Task: estimate the GGA-PBEsol result for the (100) tetragonal SrRbCl₂Br surface (space group P4/mbm) (d_slab = 7.6 Å).
Answer: surface energy 0.22 J/m²

Task: estimate the rev-vdW-DF2 result for barium substituting for calcium (Ba_Ca) in hexagonal CaNi₃Al₂ intermetallic (space group P6/mmm) (1 in every 6 substituted).
Answer: density of states within about 0.4 eV of the Fermi level 0.455 states/eV per atom

Q: What does GGA-PBEsol give for the (010) surface of V5Ge (space group Cmmm) (6.1 Å film)?
A: The work function is 5.09 eV.

Q: What does r2SCAN+SOC give for N substituting for C in LaMo2Si2C (space group P4/mmm) (25% N)?
A: The density of states within about 0.4 eV of the Fermi level is 0.479 states/eV per atom.